We ran HSE06 on r2SCAN geometries on an O atom (bonded to 4 In; 3.84 Å from the defect) at interstitial H (charge +1; as a hydroxyl; nearest metals In at 2.6 Å, In at 2.7 Å, In at 2.7 Å, Ga at 2.9 Å and In at 3.0 Å) in a-InGaZnO (In:Ga:Zn = 10:1:1) (remark: such values missed their lab check; a learned potential made the glass) and found that its ¹⁷O quadrupole coupling C_Q (eQV_zz/h) is 2.17 MHz.